Computed values

Formula & Symmetry & Case & Theory & Remark & Result \\
\hline
PZT 50/50 & R3m, rhombohedral & Fe on the Ti site, with the pure elements as reservoirs & hybrid DFT (HSE06) & a hybrid suits this metal reservoir poorly; not checked against measurements & formation energy with Fermi level in mid gap 4.86 eV; most stable charge with Fermi level in mid gap -1 e; formation energy with Fermi level at valence band top (charge +1) 6.31 eV; formation energy with Fermi level at valence band top (charge -1) 6.82 eV; formation energy with Fermi level at valence band top (charge -4) 14.85 eV \\
Al1 In1 P2 & P$\bar{4}$m2, tetragonal & Pt on the Al site, with the pure elements as reservoirs & rev-vdW-DF2 with HSE06 band edges & not checked against measurements & formation energy with Fermi level in mid gap 1.92 eV; most stable charge with Fermi level in mid gap -1 e \\